Computed values

With r²SCAN+U+rVV10, we obtain for triclinic Ni(PF6)2 (P-1) an effective mass of electrons in the layer plane of 9.9 mₑ, an electron density-of-states effective mass of 13 mₑ, an electron effective density of states (Nc) at 300 K of 1.2e+21 cm^-3, a splitting between the lowest CB and the next like-spin CB of 0.03 eV, an exchange splitting between the conduction band minima of the two spin channels of 2.11 eV and a hole effective mass mp* of 17 mₑ.
Calculations on La3Ag2In (P4/mmm) with DFT-r2SCAN yield a bulk resistivity times mean free path along the axis where the product is largest of 19.1 ×10⁻¹⁶ Ω m².
Calculations on monoclinic CsAu(SO4)2 (P21/c) with DFT-r2SCAN yield a minimum sulfur–oxygen bond distance d_min of 1.43 Å, a minimum gold–oxygen bond distance d_min of 2.00 Å and a minimum cesium–oxygen bond distance d_min of 3.13 Å.
Calculations on ZrSn(PO4)2 (C2/m) with DFT-r2SCAN yield a heat of formation of -2.6 eV/atom.
With DFT-HSE06, we obtain for Na2CuPd2O6 (C2/m) a magnitude of the largest Cu magnetic moment within atomic spheres of 0.76 μB.
Calculations on PdCuAgAu (P4mm) with DFT-r2SCAN yield a mean atomic volume of 15 A^3/atom.
With DFT-r2SCAN, we obtain for tetragonal europium iron arsenide (I4/mmm) a single-crystal elastic constant C11 of 128 GPa, a single-crystal elastic constant C12 of 36.8 GPa, a single-crystal elastic constant C13 of 41.0 GPa, a single-crystal elastic constant C33 of 77.9 GPa, a single-crystal elastic constant C44 of 28.1 GPa and a single-crystal elastic constant C66 of 48.5 GPa.
With DFT-r2SCAN, we obtain for ErPtZn (Pnma) an interband part of Im ε(ω) at a photon energy of 0.5 eV of 63, an interband part of Im ε(ω) at a photon energy of 0.75 eV of 46, an interband part of Im ε(ω) at a photon energy of 1 eV of 38, an interband part of Im ε(ω) at a photon energy of 1.25 eV of 36, an interband part of Im ε(ω) at a photon energy of 1.5 eV of 26 and an interband part of Im ε(ω) at a photon energy of 2 eV of 12.